Relaxed structures from a DFT study of interstitial H near the interface of amorphous SiO2 on β-Ga2O3(010)

They can include metastable forms and reference structures, such as a clean host or a free molecule. Learned potentials proposed many of the starting structures, and made any amorphous part.

A periodic cell (Ga128HO352Si80, charge -1), relaxed in HSE06:
561
Lattice="9.5114 11.2917 0 -14.9839 11.2917 0 0 0 24.9266" pbc="T T T"
O 1.177 3.127 0.135
O -1.519 14.386 0.117
O -3.521 5.125 0.34
O -6.228 16.427 0.347
O -2.316 2.728 0.442
O -5.031 14.036 0.425
Ga -5.525 5.093 0.535
Ga -2.499 6.731 0.514
O -4.616 10.503 0.53
Ga -8.25 16.534 0.546
Ga -5.217 18.04 0.503
Ga 0.106 4.508 0.619
O 7.753 10.553 0.566
Ga -2.502 15.836 0.565
Ga -10.876 12.199 0.683
Ga 1.379 12.175 0.68
O -7.645 7.039 0.788
O 4.752 7.143 0.847
O -3.867 8.073 0.789
O -8.248 9.61 0.814
O 3.962 9.679 0.77
O -8.853 12.622 0.821
O 3.378 12.64 0.82
O -9.554 15.399 0.807
O 2.507 15.473 0.786
O -6.554 19.392 0.799
Ga 2.795 6.235 0.94
O -1.601 17.389 0.909
O 0.47 8.79 0.96
Ga -6.67 10.391 1.002
Ga 5.572 10.365 0.988
Ga -2.164 11.227 1.02
Ga -14.446 11.266 1.024
O -12.781 11.969 1.023
O -0.521 11.952 1.026
O -2.221 20.07 0.977
O 0.91 6.015 1.134
Ga 0.153 17.709 1.229
O -1.589 6.835 2.097
O -4.24 18.111 2.068
O -0.802 4.09 2.228
Ga 0.403 7.452 2.206
Ga 2.89 9.48 2.186
Ga -9.34 9.559 2.231
O -2.25 9.803 2.201
O -3.443 15.432 2.164
Ga -2.325 18.747 2.221
O -4.956 21.123 2.211
O -0.006 1.222 2.327
O -5.332 5.899 2.286
O 1.797 10.931 2.348
O -2.73 12.482 2.319
Ga 1.716 15.118 2.311
Ga -10.508 15.156 2.262
O -8.004 17.252 2.314
Ga -2.542 3.386 2.429
O 3.186 5.152 2.427
Ga -6.585 7.224 2.402
Ga 5.68 7.266 2.421
O 2.439 7.652 2.38
O -5.916 8.95 2.37
O 6.367 9.001 2.383
O -10.465 10.962 2.362
Ga 4.346 12.818 2.402
Ga -7.886 12.861 2.397
O -11.193 13.438 2.352
O 1.049 13.408 2.374
O -7.111 14.527 2.394
O 5.075 14.518 2.391
Ga -5.215 14.71 2.388
O -9.811 7.727 2.509
Ga -3.985 9.083 2.498
O -6.627 11.504 2.511
O 5.631 11.503 2.495
Ga -13.091 13.094 2.46
Ga -0.843 13.057 2.475
O 0.433 16.438 2.519
Ga -6.694 20.418 2.507
Ga 0.262 4.328 3.742
Ga -2.411 6.566 3.733
Ga -1.081 9.93 3.704
Ga -2.451 15.607 3.736
Ga -7.736 15.896 3.736
O -5.719 16.128 3.749
Ga -5.106 17.878 3.716
Ga -3.805 21.255 3.714
Ga -1.012 0.919 3.803
O 1.523 2.996 3.838
Ga -5.029 4.582 3.773
O -3.044 4.819 3.781
O 0.042 8.503 3.778
O 3.956 9.637 3.808
O -8.29 9.656 3.842
Ga -3.744 12.189 3.791
O -4.938 13.571 3.831
O -1.202 14.269 3.844
O -1.864 17.36 3.846
O -2.698 19.81 3.791
O -2.271 2.244 3.869
O 0.877 6.051 3.913
Ga 2.876 6.346 3.891
O -7.52 6.95 3.932
O 4.738 6.956 3.932
O -3.679 7.897 3.879
Ga -6.472 10.236 3.943
Ga 5.777 10.23 3.929
O -4.429 10.451 3.878
O 7.84 10.468 3.9
O -12.701 11.722 3.892
O -0.457 11.688 3.894
Ga 1.573 11.95 3.871
Ga -10.677 12.002 3.876
O -8.86 12.619 3.919
O 3.375 12.607 3.926
O -9.551 15.3 3.865
O 2.666 15.289 3.9
O -6.359 19.213 3.867
Ga 0.138 17.634 4.014
O -0.712 4.048 5.291
O -1.472 6.738 5.307
Ga 0.378 7.342 5.339
Ga 2.988 9.386 5.336
O -2.053 9.716 5.296
O -2.775 12.384 5.348
Ga -13.194 13.032 5.336
Ga -0.946 13.002 5.346
Ga -5.256 14.753 5.345
O -3.42 15.353 5.282
O -7.955 17.011 5.34
O -4.188 18.034 5.307
O -4.772 21.028 5.307
O -0.039 1.116 5.356
Ga -2.543 3.453 5.367
O 3.174 5.139 5.402
O -5.251 5.712 5.358
Ga -6.475 7.068 5.445
Ga 5.782 7.062 5.433
O -9.895 7.641 5.418
O 2.362 7.633 5.388
O -5.91 8.855 5.388
O 6.355 8.852 5.38
Ga -3.897 9.115 5.39
Ga -9.274 9.407 5.36
O 1.747 10.741 5.394
O -10.508 10.761 5.393
Ga 4.389 12.745 5.44
Ga -7.849 12.761 5.434
O -11.212 13.301 5.374
O 1.027 13.275 5.385
O -7.215 14.498 5.353
O 5.001 14.491 5.373
Ga 1.653 15.042 5.429
Ga -10.576 15.073 5.387
Ga -2.368 18.663 5.352
Ga -6.619 20.421 5.388
O -6.652 11.372 5.46
O 5.585 11.359 5.451
O 0.417 16.412 5.461
O -2.285 2.202 6.825
O 1.546 2.899 6.825
Ga 0.316 4.254 6.794
O -3.03 4.733 6.83
Ga -2.472 6.508 6.836
O -3.673 7.897 6.844
Ga -1.058 9.868 6.846
O -5 13.503 6.808
O -1.192 14.173 6.829
Ga -2.407 15.543 6.797
Ga -7.752 15.791 6.842
O -5.746 16.028 6.816
Ga -5.203 17.805 6.83
O -6.392 19.199 6.839
Ga -1.047 0.868 6.864
Ga -5.032 4.492 6.866
O 0.9 6.001 6.895
Ga 2.921 6.28 6.924
O 0.116 8.473 6.896
O -8.3 9.562 6.92
O 3.952 9.559 6.907
Ga -6.447 10.128 6.912
Ga 5.805 10.12 6.904
O -4.413 10.403 6.885
O 7.839 10.409 6.887
O -0.442 11.646 6.897
O -12.685 11.666 6.899
Ga -10.715 11.924 6.908
Ga 1.531 11.899 6.91
Ga -3.782 12.153 6.861
O -8.897 12.504 6.924
O 3.342 12.498 6.932
O -1.834 17.297 6.896
O -2.614 19.779 6.912
Ga -3.786 21.181 6.858
O -7.471 6.863 6.971
O 4.79 6.861 6.96
O -9.599 15.217 6.953
O 2.63 15.212 6.984
Ga 0.178 17.568 6.984
Ga -2.505 3.333 8.322
O -0.673 3.953 8.307
Ga -3.912 9.082 8.345
Ga -13.205 12.991 8.278
Ga -0.957 12.975 8.286
O -7.235 14.375 8.321
O 4.999 14.372 8.336
Ga -5.233 14.628 8.309
O -3.402 15.248 8.305
Ga -6.643 20.379 8.343
O -0.013 0.992 8.384
O 3.153 5.088 8.437
O -5.158 5.673 8.393
O -1.497 6.633 8.397
Ga 0.356 7.236 8.419
O -9.906 7.59 8.43
O 2.345 7.587 8.409
O -5.925 8.817 8.404
O 6.33 8.817 8.398
Ga 2.947 9.349 8.442
O -2.056 9.629 8.384
O -6.687 11.327 8.423
O 5.56 11.324 8.418
O -2.75 12.274 8.382
O -7.877 16.969 8.376
O -4.23 17.929 8.394
Ga -2.385 18.532 8.432
O -4.788 20.93 8.39
Ga -6.426 7.003 8.506
Ga 5.831 7.001 8.492
Ga -9.307 9.357 8.456
O -10.519 10.743 8.476
O 1.728 10.731 8.479
Ga -7.932 12.667 8.473
Ga 4.31 12.658 8.479
O -11.227 13.291 8.462
O 1.014 13.278 8.474
O 0.406 16.37 8.475
Ga -10.536 15.082 8.579
Ga 1.7 15.066 8.612
O -5.657 15.852 9.747
O -2.151 2.092 9.83
O 1.439 2.753 9.81
Ga 0.283 4.17 9.836
O -2.927 4.559 9.756
O -3.733 7.796 9.76
O -4.881 13.385 9.822
O -1.303 14.04 9.813
Ga -2.453 15.461 9.839
O -6.464 19.092 9.758
Ga -0.977 0.737 9.934
Ga -4.885 4.353 9.875
O 0.894 5.887 9.921
Ga 2.894 6.289 9.942
Ga -2.538 6.382 9.891
Ga -1.079 9.691 9.941
Ga -6.464 10.13 9.858
Ga 5.788 10.128 9.852
O -4.434 10.354 9.868
O 7.815 10.357 9.866
Ga -10.789 11.999 9.945
Ga -3.714 12.026 9.934
Ga -7.615 15.648 9.86
O -1.848 17.18 9.931
Ga -5.274 17.676 9.886
Ga -3.814 20.991 9.949
O -7.465 6.876 9.997
O 4.79 6.878 9.983
O -0.06 8.215 10.016
O -8.32 9.598 9.983
O 3.932 9.598 9.972
O -12.705 11.468 9.98
O -0.463 11.463 9.978
Ga 1.458 11.98 9.956
O -8.965 12.493 9.998
O 3.278 12.488 10.005
Ga 0.15 17.579 9.976
O -2.801 19.51 10.027
O -9.459 15.405 10.051
O 2.781 15.399 10.078
O -7.12 14.38 11.214
O 5.125 14.378 11.226
Ga -2.517 3.184 11.297
O 3.489 5.046 11.316
O -9.87 7.54 11.332
O 2.387 7.537 11.311
Ga -4.124 8.746 11.297
Ga -13.216 12.911 11.256
Ga -0.972 12.909 11.259
Ga -5.252 14.475 11.291
O 0.749 16.34 11.344
Ga -9.68 17.029 11.347
Ga -6.858 20.039 11.296
O -0.641 3.806 11.422
Ga -6.943 5.737 11.36
O -5.013 5.706 11.39
O -2.347 9.571 11.387
O 0.865 13.147 11.409
O -11.378 13.152 11.403
O -3.378 15.097 11.424
O -7.748 16.998 11.381
O -5.085 20.869 11.39
O -5.941 9.162 11.499
O 6.309 9.163 11.497
O -6.837 11.41 11.483
O 5.412 11.41 11.483
Ga -8.001 12.846 11.548
O 0.063 0.81 11.593
Ga 0.596 7.137 11.635
Ga -9.19 9.194 11.589
Ga 3.063 9.191 11.577
O -2.673 12.096 11.594
Ga 4.244 12.842 11.554
Ga -2.154 18.433 11.649
O -2.401 6.157 11.696
O -5.135 17.45 11.69
O -10.642 10.345 11.848
O 1.61 10.347 11.839
Ga -11.534 14.796 12.172
Ga 0.713 14.789 12.182
O 1.647 3.139 12.541
Si -3.836 6.236 12.473
Si -2.254 10.751 12.494
O -1.093 14.43 12.544
Si -6.572 17.526 12.466
Si -4.994 22.05 12.496
Si -6.691 10.172 12.57
Si 5.557 10.171 12.568
O -0.056 8.463 12.716
O -2.806 19.759 12.728
Si 0.305 4.112 12.77
O 0.608 5.657 12.756
O -4.118 7.766 12.825
Si -2.434 15.403 12.773
O -2.135 16.949 12.764
O -6.854 19.054 12.822
O -2.425 2.32 12.897
O -12.964 11.044 12.881
O -0.713 11.037 12.877
O -5.161 13.607 12.889
O -8.088 9.547 12.979
O 4.159 9.544 12.971
Si -11.723 9.914 12.998
Si 0.531 9.91 12.993
O -9.068 12.849 12.979
O 3.18 12.845 12.988
O -7.156 6.259 13.117
O 5.08 6.252 13.107
O -3.218 10.433 13.704
O -10.384 15.043 13.716
O 1.871 15.044 13.716
O -5.959 21.731 13.704
O -3.755 5.296 13.777
O -5.815 10.655 13.81
O 6.429 10.654 13.812
O -6.488 16.58 13.766
O -0.376 3.458 14.074
O -3.117 14.748 14.075
Si -9.248 13.837 14.189
Si 3.004 13.838 14.195
Si -1.717 2.567 14.303
Si -4.456 13.854 14.297
Si -10.434 16.684 14.315
Si 1.817 16.683 14.316
O -11.223 9.963 14.535
O 1.025 9.958 14.533
O -7.901 14.572 14.585
O 4.354 14.568 14.588
Si -4.466 10.878 14.653
Si 7.777 10.882 14.655
O 3.01 5.534 14.815
O 0.273 16.825 14.802
O -1.455 1.13 15.022
Si -3.952 4.268 14.995
O -4.187 12.418 15.018
Si -6.691 15.557 14.986
O -2.641 3.416 15.311
O -5.385 14.697 15.305
O -9.906 13.101 15.438
O 2.34 13.112 15.446
O -6.715 5.443 15.568
O 1.289 7.478 15.621
O -9.448 16.742 15.561
O -1.45 18.769 15.611
Si -11.018 9.093 15.874
Si 1.235 9.095 15.877
O -4.579 9.938 15.943
O 7.67 9.942 15.946
Si 2.338 6.318 16.083
Si -0.401 17.607 16.068
O -4.307 5.008 16.375
O -5.209 7.423 16.412
O -7.038 16.304 16.365
O -7.941 18.716 16.415
O -9.609 9.54 16.52
O 2.646 9.544 16.516
O -7.088 9.243 16.574
O 5.164 9.246 16.58
Si -5.616 5.897 16.658
O -8.654 7.097 16.737
O 3.597 7.101 16.748
Si -8.347 17.19 16.653
Si -5.523 8.946 16.793
Si 6.729 8.948 16.798
O -12.132 9.453 16.987
O 0.127 9.457 16.997
Si -10.34 13.292 16.966
Si 1.903 13.301 16.973
O 1.655 5.256 17.123
O -11.858 12.762 17.062
O 0.386 12.768 17.067
O -1.084 16.538 17.101
Si -8.448 8.647 17.177
Si 3.803 8.653 17.184
O -10.261 14.851 17.4
O 1.975 14.859 17.413
O -9.384 12.463 17.97
O 2.858 12.472 17.976
O -6.14 5.606 18.163
O -8.866 16.888 18.158
O 0.829 1.85 18.311
O -1.908 13.143 18.316
O -1.696 2.072 18.367
O -5.295 9.109 18.363
O 6.96 9.107 18.367
O -4.435 13.381 18.381
O -3.435 10.928 18.476
O 8.827 10.916 18.489
Si -12.631 12.67 18.475
Si -0.384 12.671 18.481
O -6.983 13.258 18.532
O 5.265 13.263 18.511
Si -12.279 9.658 18.588
Si -0.023 9.658 18.598
Si -1.628 16.74 18.639
O -0.493 5.365 18.75
Si 1.116 5.454 18.665
Si -9.692 15.62 18.723
Si 2.553 15.627 18.733
O -3.236 16.644 18.724
O -8.552 8.619 18.796
O 3.699 8.633 18.801
Si -0.485 1.172 18.923
Si -3.227 12.471 18.924
O -1.136 18.236 18.948
O 1.621 6.94 18.988
O -1.196 8.658 19.037
O -12.69 11.156 18.976
O -0.436 11.158 18.983
O -3.932 19.942 19.032
Si -2.951 2.627 19.208
Si -8.449 13.019 19.172
Si 3.806 13.03 19.168
Si -5.693 13.928 19.225
O -2.818 4.229 19.3
O -5.561 15.53 19.314
O -10.932 9.415 19.445
Si 7.856 9.948 19.374
Si -4.403 9.962 19.364
O 1.318 9.411 19.462
O -11.855 13.614 19.519
O 0.388 13.618 19.525
Si -9.894 8.194 19.611
Si 2.372 8.2 19.638
O -8.875 14.531 19.594
O 3.386 14.542 19.593
O -10.868 16.088 19.713
O 1.384 16.088 19.737
O 1.63 4.42 19.808
Si -1.684 5.245 19.84
O -1.104 15.722 19.791
Si -4.401 16.523 19.843
O -2.448 6.635 20.039
O -5.143 17.918 20.087
Si -2.148 8.192 20.233
Si -4.867 19.482 20.244
Si 3.018 3.742 20.302
O -3.555 8.943 20.25
Si 0.272 15.037 20.306
O -6.284 20.212 20.254
O -5.322 10.833 20.358
O 6.941 10.819 20.372
O -8.541 12.005 20.41
O 3.723 12.026 20.411
O -0.554 1.146 20.556
O -3.292 12.431 20.557
O 6.566 13.385 20.735
O -5.678 13.399 20.755
O -9.594 7.798 21.13
O 2.701 7.82 21.152
Si -4.782 12.127 21.2
Si 7.468 12.125 21.201
O -1.031 4.863 21.285
O -3.706 16.109 21.258
O -1.457 8.533 21.642
O -4.164 19.859 21.641
Si -9.239 11.658 21.837
Si 3.016 11.688 21.835
O -10.746 12.219 21.837
O 1.51 12.252 21.822
O -11.723 14.696 21.859
O 0.48 14.702 21.871
O -9.035 10.085 22.128
O 3.205 10.123 22.13
Si -9.377 8.564 22.532
Si 2.91 8.595 22.556
Si -1.168 4.206 22.739
O -4.888 11.863 22.737
O 7.363 11.88 22.74
Si -3.85 15.508 22.737
O -0.236 2.893 22.808
Si -11.533 13.311 22.772
Si 0.697 13.306 22.772
O -3.001 14.138 22.836
O -2.744 3.799 22.928
O -5.436 15.179 22.946
O -8.433 12.46 22.971
O 3.819 12.503 22.97
O -0.825 12.74 22.955
O -13.061 12.776 22.966
O -8.143 7.735 23.225
O 4.199 7.865 23.233
Si -1.879 8.694 23.177
Si -4.592 19.997 23.177
O 1.571 8.429 23.448
O -3.417 9.294 23.369
O -6.124 20.604 23.366
O -10.694 8.421 23.453
Si 0.768 2.145 23.838
Si -1.973 13.393 23.842
O -1.915 7.267 23.868
O -0.836 9.695 23.881
O -4.631 18.562 23.853
O -3.555 20.989 23.905
O -8.534 17.667 24.041
O -0.914 4.985 24.129
O -5.875 6.253 24.051
O -3.493 16.331 24.072
Si -6.941 7.424 24.227
O -10.895 13.5 24.209
O 1.328 13.494 24.211
Si 5.348 7.519 24.288
O -6.014 8.8 24.288
O -7.452 14.402 24.335
Si -3.238 3.73 24.441
H 2.997 5.821 24.403
O 6.275 8.925 24.357
Si 0.711 9.426 24.447
O 1.529 10.778 24.446
Si 4.298 12.85 24.425
Si -7.952 12.852 24.415
O 4.765 14.428 24.401
Si -5.98 15.031 24.435
O -0.136 0.918 24.49
Si -11.526 9.431 24.465
O -10.695 10.773 24.477
O -2.88 12.167 24.51
Ga -4.777 12.255 24.467
Ga 7.481 12.263 24.474
Si -4.441 9.106 24.575
Si -7.119 20.448 24.599
O -6.629 11.935 24.778
O 5.623 11.934 24.777
